Computed values

## clean m-HfO$_2$($\bar{1}$11), surface Hf atom (bonded to 5 O, and to 2 F of the adsorbate; 0.4 Å below the adsorbate-free surface's top heavy atom) beside reacted XeF2 (split into Xe (on Hf) and 2 × F (on Hf)), θ = 0.76 nm⁻²
r2SCAN ΔSCF on r2SCAN+rVV10 geometries results
remark: its lab check passed, but had no case like this; its calibration, in a metal, may not carry over; other products may be lower; less sure for a transition metal in a compound
Hf 4f7/2 XPS peak position on a binding-energy scale zeroed at the adsorbate-free surface's vacuum level and calibrated with one measured line: 21.61 eV